Calculations on a Cl atom (in Cl2Si; bonded to Si, and to Ru of the surface) of reacted SiH2Cl2 (split into Cl2Si (on Ru) and 2 × H (on Ru)) on clean Ru(0001) (adsorption density 0.99 nm⁻²) with r2SCAN on r2SCAN+rVV10 geometries (remark: other products may be lower) yield a Bader atomic charge q(Cl) in the electronic ground state of -0.67 e, a Bader charge of Cl with the core hole (hole charge included) of -0.09 e and an increase in the adsorbate's Bader electron population with the core hole (an overestimate of the charge transfer) of 0.72.